* RhV3O9 [C2/c]: r²SCAN formation energy from the elements -2.19 eV/atom
* PuRbTe4 [#125]: r2SCAN+rVV10 formation energy from the elements -1.00 eV/atom
* Ag2CaGe [#8]: r²SCAN formation energy from the elements -0.30 eV/atom
* Ga2LaNiPd [#129]: r²SCAN formation energy from the elements -0.72 eV/atom
* Ti2Fe3Sn2 [R3m]: r²SCAN formation energy from the elements -0.12 eV/atom
* Cu3LaZn2 [#65]: r²SCAN formation energy from the elements -0.26 eV/atom
* C4H14Br2N2 [P21/c]: r2SCAN+rVV10 formation energy from the elements -0.35 eV/atom
* Br5RbSrZn [#15]: r2SCAN+rVV10 formation energy from the elements -1.76 eV/atom
* Rh9Ti2V [#123]: r²SCAN formation energy from the elements -0.59 eV/atom
* CrHf6Sb2 [#189]: r²SCAN formation energy from the elements -0.37 eV/atom
* CuAl2O4 [Fd-3m]: r²SCAN formation energy from the elements -2.51 eV/atom; vs measured: formation enthalpy -1823 kJ/mol, or -2.6984 eV/atom (298 K)
* GaHf2Zn2 [#65]: r²SCAN formation energy from the elements -0.34 eV/atom
* Ge4Ni4ScZr2 [#71]: r²SCAN formation energy from the elements -0.76 eV/atom
* Cs2LiCl3 [C2/c]: r2SCAN+rVV10 formation energy from the elements -2.26 eV/atom
* Cr4Ga [#87]: r²SCAN formation energy from the elements -0.06 eV/atom
* PmHBr2 [R3m]: r2SCAN+rVV10 formation energy from the elements -1.77 eV/atom
* HNi2 [#164]: r²SCAN formation energy from the elements 0.03 eV/atom; vs measured: NiH0.5 (alloy): formation enthalpy -2.2 kJ/mol (298 K, calorimetry)
* Ca2YZn6 [#191]: r²SCAN formation energy from the elements -0.33 eV/atom
* Cl6CsNpPb [#74]: r2SCAN+U formation energy from the elements -1.97 eV/atom
* Pt4S3Se [#115]: r²SCAN formation energy from the elements -0.49 eV/atom
* BiPd8Pt2 [#12]: r²SCAN formation energy from the elements -0.11 eV/atom
* Zr3Pt12Al [P4/mmm]: r²SCAN formation energy from the elements -1.02 eV/atom
* Pd5Cu4Au [P4/mmm]: r²SCAN formation energy from the elements -0.12 eV/atom
* AgTaZn2 [#123]: r²SCAN formation energy from the elements -0.04 eV/atom
* Se4VY [#2]: r2SCAN+rVV10 formation energy from the elements -1.24 eV/atom
* Cr2Si5Ti4 [#72]: r²SCAN formation energy from the elements -0.63 eV/atom
* AuPt2Sr6 [#162]: r²SCAN formation energy from the elements -0.66 eV/atom
* Ga7In12Sn [#148]: r²SCAN formation energy from the elements 0.09 eV/atom
* NiPd3 [#123]: r²SCAN formation energy from the elements -0.02 eV/atom
* Y2PdAu3Al4 [P-4m2]: r²SCAN formation energy from the elements -0.83 eV/atom
* AuBaRhSb2 [#129]: r2SCAN+rVV10 formation energy from the elements -0.78 eV/atom
* I2N2Sr [#12]: r2SCAN+rVV10 formation energy from the elements -1.16 eV/atom